DFT results

Compound, Space group, System, Functional, Remark, Result
γ-titanium monoaluminide, -, -, PBEsol, -, ρλ perpendicular to the c-axis 8.037 10⁻¹⁶ Ω m²; product of resistivity and electron mean free path along the c direction 10.11 10⁻¹⁶ Ω m²
HfZn2, "Fd-3m, No. 227", on the lattice of HfW2, PBEsol, doubtful, e-ph coupling constant 0.920; electron MFP at 300 K 1.474 nm